First-principles data

gaseous Sn(O)Me2, name: dimethyloxotin; B2GP-PLYP-D3(BJ)//ωB97X-D3(BJ) (remark: not checked against measurements; the ion is at best metastable); adiabatic ionization potential: 8.33 eV
gaseous Fe(thd)3, thd: 2,2,6,6-tetramethyl-3,5-heptanedionato; PBE0-D3(BJ) (remark: a ground state's spin is unsure); energy of the doublet relative to the sextet: 63.8 kJ/mol; energy of the quartet relative to the sextet: 80.4 kJ/mol
Al substituting for Sc at the Σ3 (112)[1-10] symmetric tilt grain boundary in L12 Al3Sc, 0.61 solute atoms per nm²; r2SCAN (remark: not checked against measurements); lowest segregation energy relative to the same kind of site in bulk Al₃Sc (negative if bound): -1.72 eV
amorphous InGaZnO4, H atom (of a hydroxyl; nearest O at 0.972 and 2.10 Å; its O has Zn at 1.95 Å (which has 4 O), Zn at 2.17 Å (4 O), In at 2.27 Å (6 O)) at interstitial H (charge -1; as a hydroxyl; nearest metals Zn at 2.3 Å, In at 2.4 Å, Zn at 2.4 Å, Zn at 2.5 Å and Zn at 2.8 Å); HSE06 on r2SCAN geometries (remark: such values missed their lab check, which had only other elements; a learned potential made the glass; it may ionize in a larger cell; metals trap two of the electrons, and in HSE06 such forms are almost never as stable as charge +1; includes a lasting rearrangement of the glass); NQCC C_Q for ²H: 0.280 MHz; asymmetry η_Q of the quadrupole coupling tensor: 0.03
the Σ33 (225)[1-10] symmetric tilt grain boundary in rock-salt MgO; r2SCAN; smallest Mg-Mg interatomic spacing: 2.71 Å; shortest Mg···O contact: 1.82 Å; smallest O-O interatomic spacing: 2.75 Å
cubic AlCu₂Sc (Fm-3m); RPBE (remark: not checked against measurements); (ħω_p)²: 24.5 eV²
iPrOH adsorbed on bare RuAl(110), molecular adsorption, coverage 1.00 nm⁻²; r2SCAN+rVV10; surface preparation energy (distortion to the adsorption geometry): 0.04 eV; adsorbate contribution to the deformation energy: 0.03 eV; interaction energy of the strained adsorbate and surface in the distortion/interaction analysis: -1.08 eV; ΔE_c,nl on adsorption (nonlocal dispersion term): -0.32 eV
third intermediate in the aqueous cleavage of the Si-N bond of Si(OH)3-NHSiH3 (a cluster model of silicon nitride) by water (helped by NH3), 3 further explicit waters, etchant at 1 mol/L, associative path; at this point: adduct; B3LYP-D4/C-PCM; distance between the central Si and the leaving N: 2.046 Å
Si(100)-(2×1), with one H on each dimer atom, surface Si atom (bonded to H and 2 Si, and to C of the adsorbate; 0.1 Å above the adsorbate-free surface's top heavy atom) beside reacted CO2 (inserted into a surface Si-Si bond), coverage 0.85 per nm²; r2SCAN+rVV10 (remark: other products may be lower); internuclear distance of the silicon-hydrogen bond: 1.49 Å; bond distance R(Si–Si): 2.35 Å; silicon–carbon bond distance to the adsorbate: 1.94 Å
Sn(NMe2)4 adsorbed on chlorinated monoclinic HfO2(-111), with 2.3 terminal Cl and 6.9 bridging Cl per nm², molecular adsorption, coverage 0.76 nm⁻²; r2SCAN+rVV10; surface preparation energy (distortion to the adsorption geometry): 0.01 eV; adsorbate contribution to the deformation energy: 0.09 eV; interaction energy of the strained adsorbate and surface in the distortion/interaction analysis: -0.78 eV; ΔE_c,nl on adsorption (nonlocal dispersion term): -0.58 eV
gaseous SnCl3(dmae), name: trichloro(2-dimethylaminoethoxo)tin; ωB97X-D3(BJ); vibrational zero-point energy: 4.120 eV
Si–Si scission by F⁻(aq) at SiHF-Si in a Si(100) cluster model (edge site, H-terminated Si10 cage), associative pathway, 3 additional explicit waters, etchant concentration 1 mol/L; PBE0-D3(BJ)/SMD//B3LYP-D4 (remark: this method missed its lab check; no saddle was found, so a constrained structure stands in for it; in ωB97M-V/SMD it lies below a neighboring minimum, so is no barrier from that side); G(TS1) − G(separated reactants) for Si–F formation at 25 °C: 37.4 kJ mol⁻¹
α-molybdenum ditelluride, phosphorus interstitial, atoms exchanged with reservoirs of the pure elements; HSE06 (remark: a lower state may be missing; not converged with the cell's size; not checked against measurements); defect formation energy of the 0 charge state for E_F at the valence band edge: 1.10 eV
bare Ru(0001), reaction SiH2* → SiH* + H* (further dissociation; following SiH4 → SiH3* + H* and then SiH3* → SiH2* + H*; the grafted Si is bonded to three Ru of the surface), 1.01 nm² cell; RPBE//r2SCAN+rVV10 (remark: not checked against measurements; a ligand had already left the adsorbed group, unlike in the equation; the saddle may be that of another motion; the starting fragment isn't quite the equation's); activation energy barrier (E_a): 0.60 eV; backward reaction barrier: 0.31 eV
the reaction CHOH* → CH* + OH* on Rh(211); harmonic transition-state theory on RPBE//rev-vdW-DF2; log10 of the rate constant of the forward reaction in s⁻¹ at 200 °C: -0.5; log10 of the rate constant of the forward reaction in s⁻¹ at 300 °C: 1.8; log10 of the rate constant of the forward reaction in s⁻¹ at 400 °C: 3.5; log10 of the reverse rate coefficient in s⁻¹ per surface site at 300 °C, for unit coverages of the reacting species: -3.5
reaction of adsorbed N,N'-dimethylacetamidinate with adsorbed H₂O₂ to give adsorbed N,N'-dimethylacetamidine and adsorbed OOH on Ni(111), HMe-amd: N,N'-dimethylacetamidine, Me-amd: N,N'-dimethylacetamidinate; rev-vdW-DF2 (remark: a reactant or product has no intact minimum); TS O···H distance (bond cleavage): 1.28 Å; N···H distance in the TS geometry (bond making): 1.22 Å; ν_imag of the transition state (magnitude, slab frozen): 579 1/cm; q_Bader(ads) at the TS: -0.49 e; ZPE difference between transition state and initial state: -0.09 eV
Al₂O₃ (amorphous, 7.2 surface OH per nm²), Cl atom (bonded to Si; Cl-Si 2.06 Å; one of 2 alike) of intact adsorbed SiCl4, adsorption density 0.90 nm⁻²; r2SCAN ΔSCF on r2SCAN+rVV10 geometries (remark: its lab check passed, but had no case like this; one small patch, and a learned potential made the glass; the surface is metastable, as it has a lower form; a bond of the surface opens); Cl 2p3/2 XPS peak position on a binding-energy scale zeroed at the adsorbate-free surface's vacuum level and calibrated with one measured line: 204.61 eV
ZrO₂ with the monoclinic P21/c structure and 12.5% cationic substitution by Ti, in-plane cell vectors of the polar phase's (001) plane scaled by -2% biaxial strain, own orientation of lowest energy, one special quasi-random Zr₂₈Ti₄O₆₄ cell; PBEsol (remark: not checked against measurements); direction-averaged clamped-strain static permittivity: 21.9; clamped out-of-plane static dielectric constant with the long axis normal to the film and the 2-fold axis in-plane: 17.5; mean high-frequency relative permittivity: 5.60; smallest principal component of the clamped static dielectric tensor: 17.2; second-largest principal static permittivity at constant strain: 23.8; maximum principal value of the clamped static dielectric tensor (constant strain): 24.6
monoclinic zirconium dioxide, hydrogen interstitial, charge state +1, free-carrier scattering neglected, defect concentration 1 × 10²⁰ cm⁻³; PBEsol (partly with r2SCAN force constants) + T-matrix and Boltzmann transport (remark: the same calculation in r2SCAN missed its lab check on dopants that give free carriers; the defect's scattering is probably a little low; the host's anharmonic force constants fit less well than usual); avg. phonon-defect scattering rate (ΔIFC only, f = 1.5 THz): 0.36 ns⁻¹; avg. phonon-defect scattering rate (ΔIFC only, f = 2 THz): 1.0 ns⁻¹; avg. phonon-defect scattering rate (ΔIFC only, f = 3 THz): 6.8 ns⁻¹; avg. phonon-defect scattering rate (ΔIFC only, f = 4 THz): 24 ns⁻¹; avg. phonon-defect scattering rate (ΔIFC only, f = 6 THz): 45 ns⁻¹; avg. phonon-defect scattering rate (ΔIFC only, f = 8 THz): 57 ns⁻¹
gas-phase reaction MgCl(hmds) → MgCl + hmds, hmds: bis(trimethylsilyl)amido; a collision-limit estimate on ωB97M(2)//PBE0-D3(BJ) (remark: not checked against measurements); log10 of the upper-bound first-order rate constant (s⁻¹) in the high-pressure limit at 200 °C: -24.4; log10 of the upper-bound first-order rate constant (s⁻¹) in the high-pressure limit at 300 °C: -16.9; log10 of the upper-bound first-order rate constant (s⁻¹) in the high-pressure limit at 400 °C: -11.6
SiO2 on Si(001) (model 2), Si dangling bond (backed by three Si, a centre of the Pb family) near the interface, 1.2 Å into the Si from interface 2, total charge 0, reaction: Si-H + HF → Si-F + H2; r2SCAN + harmonic transition-state theory (remark: one path at one site in one model; the products have a lower arrangement; only H's modes are counted; no tunnelling; not checked against measurements); hydrogen-to-deuterium isotope effect on the backward reaction rate at 125 °C: 1.7; hydrogen-to-deuterium isotope effect on the backward reaction rate at 400 °C: 1.8
polar Pca2₁ phase of Hf₀.₅Zr₀.₅O₂ with 6.25 cat.% Gd and compensating vacancies on 1.56% of O sites, ε = 0% (biaxial), (111) film, Hf₁₅Zr₁₅Gd₂O₆₃ SQS supercell, uniform P reversal, spacer and polar layers trading places; PBEsol (remark: the same calculation in r2SCAN+rVV10 missed its lab check; real films switch at far lower fields); theoretical intrinsic coercivity from the steepest slope of the polarization-reversal path, forward: 10.4 MV/cm; intrinsic coercive field for backward switching, from the steepest slope of the energy path: 7.2 MV/cm
polar orthorhombic (Pca21) HfO2 with Ga on 18.8% of the cation sites and compensating vacancies on 4.69% of the O sites, stress-free, one quasi-random Hf26Ga6O61 cell, single domain, axis 1 the long one and 3 along the polarization as counted from fluorite; r2SCAN+rVV10 (remark: not checked against measurements); 33 component of the piezoelectric strain tensor d: -3.6 pm/V; 31 component of the piezoelectric strain tensor d: -1.4 pm/V; 32 component of the piezoelectric strain tensor d: -1.4 pm/V; 15 component of the piezoelectric strain tensor d: -1.1 pm/V; 24 component of the piezoelectric strain tensor d: 5.6 pm/V; d33,f of a substrate-clamped film along the c axis: -4.40 pm/V
amorphous In-Ga-Zn oxide (In:Ga:Zn = 2:1:1), O atom (bonded to 2 In and 1 Ga at 1.86 to 2.40 Å), defect-free, quenched sample 4; r2SCAN (remark: such values missed their lab check; a learned potential made the glass); nuclear quadrupole coupling constant C_Q of ¹⁷O: 5.41 MHz; asymmetry η_Q of the quadrupole coupling tensor: 0.75